* rhombohedral LaAlO3 in R-3c, In atom occupying an Al lattice site: DD-RSH-CAM (remark: this charge state isn't settled) r_min(In–O), charge state q = +2 1.97 Å, Δr(In) from the lattice site, q = +2 0.23 Å